| compound | symmetry | functional | long-wavelength index of refraction | electronic part of the relative permittivity (εel) | n(589 nm) | zero-frequency electronic birefringence Δn(0) | birefringence at a wavelength of 589 nm | Abbe value |
|---|---|---|---|---|---|---|---|---|
| rhombohedral K4MgF6 | R-3c, No. 167 | r2SCAN shifted to the HSE06 gap | 1.39 | 1.93 | 1.40 | 0.005 | 0.005 | 110 |
| monoclinic LiCa2PuO6 | P21/c, No. 14 | r2SCAN shifted to the HSE06 gap | 2.13 | 4.53 | 2.22 | 0.027 | 0.031 | 15 |
| rhombohedral Mg3TeO6 | R-3, No. 148 | r2SCAN shifted to the HSE06 gap | 1.75 | 3.05 | 1.77 | 0.004 | 0.004 | 52 |
| trigonal Ba3CaAm2O9 | P-3m1, No. 164 | r2SCAN shifted to the HSE06 gap | 2.12 | 4.48 | 2.19 | 0.003 | 0.001 | 18 |